Computed values

With a mean-field microkinetic model on r2SCAN+rVV10//rev-vdW-DF2 (worse than guessing on published processes), we obtain for thermal atomic layer deposition of ruthenium on Ru(0001) from ruthenium acetylacetonate (Ru(acac)3) and H₂ (doses: 10 Pa for 2 s then 100 Pa for 10 s, with 5 s purges, acac: acetylacetonate) (remark: this model missed its lab check; the model has no sink for the precursor's carbon, so any that stays limits growth; self-limited growth, with solid C favoured) a net Ru growth per cycle (200 °C) of 0.27 atoms/nm².

Calculations on thermal ALD of RuSi on Ru/Si-terminated CsCl-type RuSi(110) from [RuCl2(CO)3]2, then SiH2Cl2 (doses: 10 Pa for 2 s then 100 Pa for 10 s, with 5 s purges) with a mean-field microkinetic model on rev-vdW-DF2 (worse than guessing on published processes) (remark: this model missed its lab check; growth from the precursor alone may be false; the model has no sink for the precursor's carbon, so any that stays limits growth; some by-products' volatility is assumed; self-limited growth, off the film's composition; the amount may depend on the film's assumed reach) yield a net Ru growth per cycle (200 °C) of 14 atoms/nm², a net Si growth per cycle (200 °C) of 20 atoms/nm², a net Ru growth per cycle (300 °C) of 16 atoms/nm² and a net Si growth per cycle (300 °C) of 24 atoms/nm².